Calculated properties

[PET-OMAD-S (machine-learned potential)] Cu (copper) in Fm-3m, under biaxial strain of +1.5% in the (110) plane: strain energy per atom = 4.037 meV/atom, average in-plane normal stress (+ tensile, − compressive) = 3.745 GPa
[Stillinger-Weber (force field)] WMo2S6, sheet, +2.4% biaxial strain in its plane: strain energy per atom = 13.31 meV/atom, mean in-plane stress (σxx + σyy)/2 (negative in compression) = 2.971 N/m
[PET-MAD-S 1.6 (machine-learned potential)] Ge3Si3N8 in Cc, +1.5% shear strain between [010] and [001]: strain energy per atom = 0.856 meV/atom, shear stress σs = 1.610 GPa
[CHGNet 0.3.0 (machine-learned potential)] RhCo in R-3m, under biaxial strain of -1.5% in the (0001) plane: strain energy per atom = 7.486 meV/atom, average in-plane normal stress (+ tensile, − compressive) = -6.223 GPa